First-principles data

We ran r2SCAN on an O atom (bonded to 2 In and 1 Zn; to 3 In and 1 Zn without the defect; 2.78 Å from the defect) at an O vacancy holding one H (charge -1; as H on metal; the missing O was bonded to 3 In and 1 Zn; nearest metals Ga at 1.6 Å, In at 1.7 Å, In at 2.4 Å, Zn at 3.0 Å and In at 3.6 Å) in In-Ga-Zn oxide (amorphous, 2:1:1 metal atomic ratio) (remark: not checked against measurements; a learned potential made the glass; metals trap two of the electrons, and in HSE06 such forms are almost never as stable as charge +1; without the cell's charged background, about 0.2 eV higher per unit of positive charge; with the core hole its sign may differ) and found that its initial-state O 1s binding energy relative to the average for oxygen in the defect-free film is -0.13 eV and its initial-state O 1s core-level binding energy shift relative to the same atom in the defect-free structure is -0.07 eV.
We ran ωB97X-D3(BJ) on gaseous B(SH)⁻ (doublet, anion of: (sulfanyl)boron) and found that its charge on the B atom from Hirshfeld population analysis (HPA) is -0.64 e, its Hirshfeld partial charge of the hydrosulfido ligand is -0.36 e, its Hirshfeld ρs(B) is 0.72 and its Hirshfeld spin population on the sulfanyl ligand is 0.28.
When Ca1 F2 (Fm-3m) (CaF2-type, under uniaxial tensile stress along [111]) is calculated with r2SCAN (remark: past the first instability in r2SCAN), the minimum Ca–F distance at maximum stress among atoms that are neighbors in the unstrained crystal is 2.32 Å, the largest separation of initially neighbouring calcium and fluorine atoms at the highest stress reached is 2.70 Å, the shortest F–F bond length at peak stress among bonds present in the unstrained crystal is 2.79 Å and the length of the longest original F–F bond at the stress maximum is 2.80 Å.
We ran a collision-limit estimate on ωB97M(2)//PBE0-D3(BJ) on the gas-phase reaction LaCl2(NEt2) → LaCl2 + NEt2 (remark: not checked against measurements) and found that its common logarithm of an upper bound on the high-pressure-limit rate constant in s⁻¹ at 200 °C is -21.8, its common logarithm of an upper bound on the high-pressure-limit rate constant in s⁻¹ at 300 °C is -14.7 and its common logarithm of an upper bound on the high-pressure-limit rate constant in s⁻¹ at 400 °C is -9.7.
We ran LDA on wurtzite AlN with Ca on 16.7% of the cation sites and Hf on 16.7% of the cation sites ((0001) film at +1% biaxial strain, one quasi-random Al32Ca8Hf8N48 cell) (remark: not checked against measurements) and found that its c-axis longitudinal speed of sound under open-circuit conditions is 7.03 km/s.
When Si at the Ir(111)/TiN(111) coincidence interface with Ti-terminated TiN (area per solute 1.02 nm², supercell with 16:13 surface cells, rotation angle 13.9°, in-plane strains in TiN of 0.8% and 0.8%) is calculated with PBEsol (remark: not checked against measurements; an idealized interface, with no sites tried inside the TiN), the segregation energy at the most stable site, relative to a substitutional site in bulk Ir (negative = favorable segregation) is -0.08 eV.
We ran transition-state theory on r²SCAN+rVV10 on the reaction N-H* + HfCp2Me2 → N-Hf(C5H5)2Me* + CH4 (HfCp2Me2 = bis(cyclopentadienyl)dimethylhafnium) on AlN(0001), with NH2 on three in four of the top Al atoms and NH3 on the rest (1.00 nm² cell, gas at 10 Pa) (remark: this method missed its lab check on sticking probabilities; a higher saddle may lie on the way; an approximate top, which may be no true saddle; the polar slab has an unscreened field; the saddle may be that of another motion; with estimated vibrations) and found that its log10 of the net rate per site in s⁻¹ at 150 °C, ignoring competing reactions is -20.9, its log10 of the net rate per site in s⁻¹ at 250 °C, ignoring competing reactions is -17.2, its log10 of the net rate per site in s⁻¹ at 350 °C, ignoring competing reactions is -14.6 and its log10 of the net rate per site in s⁻¹ at 450 °C, ignoring competing reactions is -12.8.
When the gas-phase reaction AlMe2(SiCl3) → AlMe2 + SiCl3 is calculated with PBE0-D3(BJ), the interatomic distance from aluminum to the silicon atom of the leaving ligand in the reactant is 2.465 Å, the total Wiberg-Mayer bond order to the dissociating ligand is 0.83, the relaxed force constant of the breaking bond is 128 N/m, the net Bader charge on the leaving group in the reactant is -0.74 e and the electronic dissociation energy to unrelaxed fragments is 310 kJ mol⁻¹.